First-principles data

1. amorphous Si3N4 with 4.3 NH2 and 4.3 NH per nm², MoO2Cl2 adsorbed on a full inhibitor layer of phenol (bound by phenol → C6H5O* + H*; 1.7 per nm²), less one molecule per cell,, 1.16 nm² cell: optB88-vdW//r2SCAN+rVV10 (remark: not checked against measurements; one patch of a glass that a learned potential made; the slab has a lower form) energy of molecular adsorption, with negative values meaning bound -1.48 eV
2. clean (110) facet of W, Mo(CO)6 adsorbed on a full inhibitor layer of butanal (bound by butanal → C4H7O* + ½ H2; 4.0 per nm²), less one molecule per cell,, 1.48 nm² of surface per supercell: r2SCAN+rVV10 (remark: not checked against measurements) energy of molecular adsorption, with negative values meaning bound -0.83 eV
3. a-SiO$_2$ with a surface OH coverage of 4.1 per nm², tetrakis(dimethylamido)molybdenum adsorbed on a full inhibitor layer of (dimethylamino)trimethylsilane (bound by SiMe3(NMe2) + H* → SiC3H9* + C2H7N; 2.8 per nm²), less one molecule per cell,, 1.45 nm² of surface per supercell: rev-vdW-DF2//r2SCAN+rVV10 (remark: not checked against measurements; one patch of a glass that a learned potential made; the slab has a lower form) energy of molecular adsorption, with negative values meaning bound -0.55 eV
4. clean (0001) facet of Ru, tetrakis(ethylmethylamido)hafnium adsorbed on a full inhibitor layer of acetylacetone (enol) (bound by Hacac → C5H7O2* + ½ H2; 2.5 per nm²), less one molecule per cell,, 1.57 nm² of surface per supercell: r2SCAN+rVV10 (remark: not checked against measurements) energy of molecular adsorption, with negative values meaning bound -1.39 eV